{"compound": "tetragonal (P42/nmc) ZrO2 with C on 3.12% of the anion sites and compensating vacancies on 3.12% of the O sites", "system": "stress-free, Zr32C2O60 cell", "method": "r²SCAN+rVV10", "mean Born effective charge of Zr [e]": 5.40, "mean Born effective charge of O [e]": -2.76, "mean Born effective charge of C [e]": -3.62}